Calculated properties

1. SiFN(CH3)2(a) → N(CH3)2(a) + SiF(a), Ti5Si3(0001), Si/Ti termination: RPBE//rev-vdW-DF2 (remark: not checked against measurements; the program warned about an electronic state) reaction energy (each species adsorbed separately) 0.38 eV
2. bare monoclinic HfO2(-111), C atom (in C9H21O3Ti; bonded to H, O and 2 C; one of 3 alike) of the adsorbed product of the step Ti(OiPr)4 → Ti(OiPr)3* + OiPr*, coverage 0.76 per nm²: r2SCAN ΔSCF on r2SCAN+rVV10 geometries (remark: its lab check passed, but had no case like this; the product may have lower forms) core-level C 1s binding energy (from the vacuum level of the adsorbate-free surface, calibrated to one measured line) 291.77 eV
3. gaseous GeMe, name: methylgermanium: binary-encounter-Bethe (BEB) theory on G0W0 levels//ωB97X-D3(BJ) (remark: not checked against measurements) electron-impact ionization rate coefficient (Maxwellian electrons, kT = 2 eV) 9.5e-16 m³/s, electron-impact ionization rate coefficient (Maxwellian electrons, kT = 3 eV) 4.6e-15 m³/s, electron-impact ionization rate coefficient (Maxwellian electrons, kT = 5 eV) 2e-14 m³/s, electron-impact ionization rate coefficient (Maxwellian electrons, kT = 10 eV) 7.5e-14 m³/s
4. HCOOH(a) → HCOO(a) + H(a) on Ru(10-15) precovered with 0.6 p-cymene/nm², 1.69 nm² cell, cymene: p-cymene: r2SCAN+rVV10//rev-vdW-DF2 (remark: not checked against measurements; an adsorbed state may be short-lived; the search may have missed a lower arrangement of the layer) reaction energy (each species adsorbed separately) -1.25 eV
5. *CH2NH2 → *CHNH2 + *H on the Al/Ru-terminated RuAl(110) facet: harmonic transition-state theory on rev-vdW-DF2 (remark: this method missed its lab check on barriers) log10 of the forward rate constant in s⁻¹ (200 °C) 11.0, log10 of the forward rate constant in s⁻¹ (300 °C) 11.3, log10 of the forward rate constant in s⁻¹ (400 °C) 11.5, log10 of the backward rate constant in s⁻¹ (300 °C, per site at unit coverages) 7.9
6. otherwise clean silicon (001)-(2×1) surface, reaction SnH3* → SnH2* + H* (decomposition of an adsorbed fragment; the group's H moves to a surface Si atom that is three or more bonds from its site, and its Sn atom bonds to a surface Si atom that is two bonds from its site) at the two atoms of one dimer (Si-SnH3 and Si-H), slab model with a 2.36 nm² lateral cell: rev-vdW-DF2//r2SCAN+rVV10 (remark: not checked against measurements; a state with two lone dangling bonds may have a lower, spin-polarized form) reaction energy -0.85 eV
7. TiSi2 in Cmcm, N interstitial (N_i), p(NH3) = p(H2) = 1 bar, assuming no compound formation: RPBE on rescaled r2SCAN geometries (remark: not checked against measurements) log10 of the solubility in N atoms per host atom (100 °C) -26.2, log10 of the solubility in N atoms per host atom (400 °C) -14.2, log10 of the solubility in N atoms per host atom (800 °C) -8.5
8. hydroxylated α-cristobalite SiO2(101) (single silanols, 4.9 OH/nm²), band of the O-H stretch of weakly hydrogen-bonded OH bonded to Si (the lower in wavenumber of 2 such; one mode per cell) at the reacting site before the step O-H* + Hf(MeCp)2Me(OMe) → O-Hf(MeCp)Me(OMe)* + MeCpH, computational cell 1.6 nm² in area: GGA-PBEsol (remark: not checked against measurements) infrared intensity (per cell, field normal to the surface) 15 km/mol
9. zinc-blende InP in F-43m, Ga on P's site, in its lowest form at each charge: DD-r2SCAN lowest principal value of the elastic dipole (positive if it expands the crystal) (charge -1, Fermi level at the valence band top) 0.2 eV, middle principal value of the elastic dipole (positive if it expands the crystal) (charge -1, Fermi level at the valence band top) 6.2 eV, highest principal value of the elastic dipole (positive if it expands the crystal) (charge -1, Fermi level at the valence band top) 6.2 eV
10. pristine (010) facet of β-phase Ga2O3, Si atom (in C4H12N2Si; bonded to 2 N, and to 2 O of the surface) of reacted SiH(NMe2)3 (split into C4H12N2Si (on Ga and O), H (on Ga) and C2H6N (on Ga)), surface coverage 0.73 nm⁻²: r2SCAN ΔSCF on r2SCAN+rVV10 geometries (remark: its lab check passed, but had no case like this; the surface is metastable, as it has a lower form; other products may be lower) core-level Si 2p3/2 binding energy (from the vacuum level of the adsorbate-free surface, calibrated to one measured line) 108.10 eV
11. wurtzite ZnO alloyed with Cd at 8.33% of the cation sites, (0001)-oriented film at -1% biaxial strain, single Zn44Cd4O48 special quasirandom structure: r2SCAN+rVV10 (remark: not checked against measurements) static permittivity perpendicular to c (at fixed strain) 8.91, static permittivity along c (at fixed strain) 9.65
12. alpha-Al2O3 in R-3c, complex formed by a substitutional Si impurity at the Al site and a H interstitial (Si_Al–H_i), μ_tot(q = 0) = 0 μB, μ_tot(q = -1) = 1 μB: r²SCAN (remark: this method missed its lab check) transition level above valence band (0/-1) 5.61 eV, transition level below conduction band (0/-1) 1.54 eV
13. H-Ge(110) surface with each top Ge atom singly terminated, etch step (*Ge)(*GeH)2Ge• + CH2F2(g) → (*Ge)(*GeH)2GeF + CH2F(g) (the dangling bond taking F from CH2F2), simulation box with 1.36 nm² in-plane area: HSE06-D3(BJ)//r2SCAN+rVV10 with a ωB97M-V cluster correction (remark: r2SCAN+rVV10 missed its lab check on barriers; semilocal DFT tends to lower or remove radicals' barriers) activation barrier (from the adsorbed state) 1.59 eV, transition-state energy (relative to the separated reactants) 1.44 eV, reverse barrier (from the adsorbed products) 1.18 eV, overall barrier (largest rise from any state to a later one, desorption included) 1.59 eV
14. surface reaction OCHCH2CO(ads) + O(ads) → OCCH2CO(ads) + OH(ads) on Ir(100): r2SCAN+rVV10//rev-vdW-DF2 (remark: the same calculation in rev-vdW-DF2 missed its lab check) activation barrier from the separately adsorbed reactants 0.59 eV
15. P diffusion along the Σ11 (113)[1-10] symmetric tilt grain boundary in fcc Rh: r²SCAN (remark: this method missed its lab check) segregation energy from its most stable site in bulk Rh (negative if bound) -0.78 eV
16. a shorted capacitor of wurtzite Al0.67Sc0.33N (0001) between Ti-ended TiN(111) electrodes, 8 cation planes thick, ordered alloy with zigzag chains of the rarer cation, rock-salt TiN strained to fit the film, abrupt single-domain model, with 1/3 H added for each outermost cation at its top interface, polarized away from the top interface, at the interface that the polarization points away from: r2SCAN+rVV10 (remark: not checked against measurements; the electrode is strained by up to 5.6%) areal density of contacts from the film's H to the electrode's Ti 10.9 per nm², shortest length of contacts from the film's H to the electrode's Ti 1.74 Å, mean length of contacts from the film's H to the electrode's Ti 1.81 Å, areal density of contacts from the film's N to the electrode's Ti 25.3 per nm², shortest length of contacts from the film's N to the electrode's Ti 2.25 Å, mean length of contacts from the film's N to the electrode's Ti 2.35 Å
17. iPrOH adsorbed on bare Si0.5Ge0.5(100), with buckled dimers (p(2×2)), coverage 0.82 per nm², intact: RPBE-D3//r2SCAN+rVV10 (remark: the same calculation in r2SCAN+rVV10 missed its lab check; one random arrangement of the alloy) adsorption energy (negative if bound) -0.93 eV
18. a parallel bilayer of CdI2-type ZnBr2 in AbC BcA stacking, sites lettered from the bottom, anions in capitals: r2SCAN+rVV10 (remark: not checked against measurements) computed band gap 3.84 eV
19. ordered Mg0.25Zn0.75Se in P-43m, substitutional Sn impurity at the Se site (Sn_Se), alloy with ordered site occupancies: r²SCAN (remark: a lower state may be missing; the spin is unsure) unpaired electrons (charge +4) 0.0
20. 4H-SiC in P6_3mc, complex formed by a substitutional Mg impurity at the Si site and a substitutional N impurity at the C site (Mg_Si–N_C), most stable geometry for each charge state: HSE (remark: not checked against measurements) change in formation energy at a hydrostatic volume change of -1.5% (charge 0) 93 meV, change in formation energy at a hydrostatic volume change of +1.5% (charge 0) -94 meV, change in formation energy at -2% biaxial strain in the (001) plane (charge 0) 203 meV, change in formation energy at +2% biaxial strain in the (001) plane (charge 0) -268 meV, change in formation energy at -1% strain under uniaxial stress along [100] in the most favourable orientation (charge 0) -11 meV, change in formation energy at +1% strain under uniaxial stress along [100] in the most favourable orientation (charge 0) -83 meV
21. rutile TiO2 in P42/mnm, Mg on Ti's site next to a vacancy of O, charge +1, spin 1/2, about C1 symmetry, nucleus: Ti with 6 O at 1.86 to 2.04 Å, 4.51 Å from the atom with the most spin: r2SCAN on HSE06 geometries (remark: this charge is never the stable one) quadrupole coupling eQVzz/h of ⁴⁷Ti -21.5 MHz, net spin on the atom (in its Voronoi cell) 0.000 electrons
22. CH3NC(CH3)O on Co(0001): rev-vdW-DF2 shortest bond from adsorbate N to surface Co 2.14 Å, shortest bond from adsorbate O to surface Co 1.95 Å, longest C-N bond length within the adsorbate 1.47 Å, C-C bond length within the adsorbate 1.50 Å, C-O bond length within the adsorbate 1.27 Å
23. monoclinic ZrO2 in P21/c, N on O's site next to N on O's site, charge +1, at a 3-fold site of O, C1 symmetry, atom: the other of the defect's two N, with 1 N and 2 Zr as neighbours: r²SCAN single-atom (Einstein) wavenumber (stiffest axis, with all other atoms held) 848 cm-1, single-atom (Einstein) wavenumber (middle axis, with all other atoms held) 563 cm-1, single-atom (Einstein) wavenumber (softest axis, with all other atoms held) 325 cm-1
24. w-AlN, complex formed by a substitutional Ca impurity at the Al site and a substitutional Zr impurity at the Al site (Ca_Al–Zr_Al), charge -1, spin 1/2, about Cs symmetry, nucleus: Ca with 4 N at 2.19 to 2.26 Å, part of the defect, 3.23 Å from the atom with the most spin: PBEsol on HSE06 geometries quadrupole coupling eQVzz/h of ⁴³Ca -1.19 MHz, net spin on the atom (in its Voronoi cell) 0.037 electrons
25. non-crystalline In–Ga–Zn oxide with [In]:[Ga]:[Zn] = 2:1:1, In atom (neighbours O at 2.07, 2.09, 2.15, 2.17 and 2.24 Å; nearest metal Ga at 3.14 Å; 3.64 Å from the defect) at an O vacancy (charge +2; the missing O was bonded to 2 Ga and 1 Zn; nearest metals Ga at 1.8 Å, Zn at 1.9 Å, Ga at 2.7 Å, Ga at 2.7 Å and Ga at 3.4 Å): HSE06 on r2SCAN geometries (remark: such values missed their lab check, which had only other elements; a learned potential made the glass) quadrupole coupling C_Q of ¹¹⁵In -172 MHz, field-gradient asymmetry η 0.62
26. NH2/NH-terminated β-Si3N4(0001) (6.0 NH2/nm², 6.0 NH/nm²), etch step (*N)TiF3 + HCl(g) → *NH + TiClF3(g) (HCl breaking the last Ti-N back bond; once the site has reacted with 2 HF; Ti in place of the reacting Si atom; the site also has a dative bond to *NH; the site also has a dative bond to *NH2), simulation box with 1.50 nm² in-plane area: transition-state theory on RPBE//r2SCAN+rVV10 (remark: r2SCAN+rVV10 missed its lab check on barriers; a higher saddle may lie on the way; a lower path may exist; the reference surface relaxed to a lower form) log10 of the rate of crossing the barrier in s⁻¹ (from the gas at 1 Torr, per free site, 250 °C) -28.7, log10 of the rate of crossing the barrier in s⁻¹ (from the gas at 1 Torr, per free site, 600 °C) -16.1
27. aqueous Si–N cleavage of the Si(NH2)(OH)2-N(SiH3)2 cluster model of SiN_x with water as the reactant and NH3 as the promoter, microsolvated by 3 extra waters, 1 mol/L etchant, associative route: ωB97M-V/C-PCM//B3LYP-D4 (remark: this method missed its lab check) Gibbs energy of the product complex relative to the separated reactants (25 °C) -14.9 kJ/mol
28. polar orthorhombic Hf0.5Zr0.5O2 (space group Pca2_1) with 6.25% of the cations replaced by Y and 3.12% of the anions replaced by H, zero external stress, one Hf15Zr15Y2O62H2 SQS supercell, one domain, index 1 for the long axis and 3 for the polar axis, pointing along P relative to fluorite: r2SCAN+rVV10 (remark: not checked against measurements) piezoelectric constant e33 -1.44 C/m², piezoelectric constant e31 -1.40 C/m², piezoelectric constant e32 -1.59 C/m², piezoelectric constant e15 -0.18 C/m², piezoelectric constant e24 0.64 C/m²
29. amorphous ternary oxide containing gallium and zinc in a mole ratio of 1 to 1, O atom (bonded to 1 Ga and 3 Zn at 1.91 to 2.29 Å), defect-free, melt-quenched sample 3: LAK on r2SCAN geometries (remark: such values missed their lab check; a learned potential made the glass) quadrupole coupling C_Q of ¹⁷O 3.69 MHz
30. SiO2/4H-SiC(1-100) stack, O atom (bonded to 2 Si at 1.60 to 1.61 Å with an angle of 155°; 5.3 Å from the defect's centre; 6.1 Å into the amorphous SiO2 from the other interface) at an O vacancy (charge +1; spin moment 1 μB; 4.6 Å into the amorphous SiO2 from the interface) in a stack: HSE06 ΔSCF (remark: atoms' shifts narrowly missed their lab check; one small model of the interface; the mean of any spin-split line; atoms move off their sites) core-level O 1s binding-energy shift (relative to the same atom without the defect) 0.15 eV
31. MgO in Fm-3m, Os on Mg's site, net spin 2 μB at charge +2 and 1 μB at charge +1: r²SCAN (remark: from an extrapolated curve; such barriers missed their lab check, and real ones can be far lower) classical capture barrier from the configuration-coordinate curves (electron capture at charge +2) 1.81 eV
32. HfZrO4 in Pc, Ta on Hf's site next to interstitial H, polar orthorhombic phase, Hf and Zr in alternate (001) planes, charge +1, spin 1/2, about C1 symmetry, nucleus: Zr with 7 O at 2.04 to 2.25 Å, 3.46 Å from the atom with the most spin: DD-PBE0 on HSE06 geometries (remark: not checked against measurements; this charge is never the stable one; the sign means little, as η is near 1) quadrupole coupling eQVzz/h of ⁹¹Zr -18.6 MHz